Calculated properties

Formula  Space group  System  Method  Remark  Result
gaseous AlMe(SH)  -  name: methyl(sulfanyl)aluminium  binary-encounter-Bethe (BEB) theory on Hartree-Fock orbitals with an ωB97M-V threshold  this method missed its lab check  maximum total electron-impact ionization cross section 10.6 Å²
interstitial H at the (103)[010] symmetric tilt grain boundary in C11b MoSi2  -  one solute atom per 0.99 nm²  RPBE  not checked against measurements  lowest segregation energy relative to an interstitial site in bulk MoSi₂ (negative = favored) 0.03 eV
ZrO₂:Be (Pca2₁, 3.12% cation-site substitution, 1.56% of O sites vacant for charge balance)  -  in-plane lattice fixed to the polar phase's (001) plane at 0% biaxial strain, most stable orientation of this phase, one Zr₃₁BeO₆₃ special quasirandom structure  DFT-LDA  not checked against measurements  shortest pseudocubic lattice parameter 5.032 Å; intermediate edge length of the pseudocubic cell 5.034 Å; pseudocubic long-axis length 5.208 Å
CH₃CH(CH₃)OH coadsorbed with acac on Rh(111) (acac preadsorbed at 1.9 nm⁻²)  -  1.57 nm² cell, acac: acetylacetonate  RPBE//rev-vdW-DF2  the same calculation in rev-vdW-DF2 missed its lab check on clean surfaces  ΔE_ads (negative for stable adsorption) 0.28 eV
clean silicon (001) 2×1 surface under an equibiaxial in-plane strain of −3.0%  -  reaction In (second layer) + Si (top layer) → In (top layer) + Si (second layer) (direct exchange between the top two layers; the two bonded atoms swap places directly, with no adatom or vacancy to help), A = 2.22 nm² per surface cell  r2SCAN+rVV10  not checked against measurements; the surface rearranged as it relaxed  ΔE‡ (from an intermediate) 0.68 eV; backward reaction barrier 1.52 eV
beta-Ga₂O₃  C2/m  substitutional silicon on the oxygen site (Si_O), threefold-coordinated O site with two tetrahedral Ga neighbors, neutral charge state, Si relaxed off-center  r2SCAN + T-matrix  not checked against measurements  lowest phonon resonance frequency (sharp or broad resonance) in the scattering phase shifts 2.9 THz
(001)-oriented tetragonal P4mm PbTiO₃ sandwiched between a SrO-terminated SrRuO₃(001) bottom electrode and a SrO-terminated SrMoO₃(001) top electrode, electrodes shorted  -  17 cation planes thick, ending in TiO2, cubic perovskite SrRuO3 and cubic perovskite SrMoO3 strained to fit the film, abrupt single-domain model, polarized away from the top interface, reached by spontaneous reversal from the opposite polarity, planes counted from the interface that the polarization points away from  r2SCAN+rVV10  not checked against measurements  mean cation Bader charge q_Bader in cation plane 1 2.30 e; mean cation Bader charge q_Bader in cation plane 2 1.43 e; mean cation Bader charge q_Bader in cation plane 3 2.30 e; mean cation Bader charge q_Bader in cation plane 4 1.43 e; mean cation Bader charge q_Bader in cation plane 5 2.31 e; mean cation Bader charge q_Bader in cation plane 6 1.43 e
ZnF₂(110) surface  -  ligand transfer F* + NbCl5 → Cl* + NbFCl4, which hands Cl to a top Zn atom (originally bonded to 5 F), surface area of 1.65 nm² per cell  r2SCAN+rVV10  not checked against measurements; the product has a lower form  ΔE_reaction, most strongly bound state found to noninteracting products 2.04 eV
4H-SiC  -  phosphorus–fluorine complex (P_Si–Fᵢ), 4H polytype, charge +1, spin 1/2, on the quasi-cubic site of Si, about C1 symmetry, nucleus: P with 4 C at 1.77 to 1.84 Å, part of the defect, 1.77 Å from the atom with the most spin  DD-PBE0 on HSE06 geometries  this charge is never the stable one  Voronoi spin population of the atom 0.012 electrons
O vacancy with 2 N in place of 2 O beside it near the interface of orthorhombic Hf0.5Zr0.5O2(100) on amorphous SiO2  -  at a depth of 0.3 Å in orthorhombic Hf₀.₅Zr₀.₅O₂, measured from interface 1  HSE06 hybrid DFT  one site in one model; this method missed its lab check  isotropic hyperfine coupling constant A_iso of the 14N nucleus with the most spin density, charge state +4 49.9 MHz
α-PbO₂-type TiO₂ with 3 P and 1 Li both substituting for Ti per 16 formula units  -  stress-free P1 structure, lowest-energy arrangement identified  HSE06 on r2SCAN+rVV10 geometries  not checked against measurements; the α-PbO2-type cell is partly reconstructed; the α-PbO2-type cell's phonons weren't tested  calculated bandgap energy 4.27 eV
the aqueous cleavage of the Si-Ge bond of Si(GeH3)(SiH3)(OH)-GeH3 (a cluster model of SiGe) by HF  -  3 further explicit waters, etchant at 1 mol/L, associative path  PBE0-D3(BJ)/SMD//B3LYP-D4  this method missed its lab check; the change with temperature is unreliable; ωB97M-V's barriers for Ge and SiGe are far above those from measured etch rates  log10 k (Eyring, per bond, k in s⁻¹, 80 °C, 1 M etchant) -0.1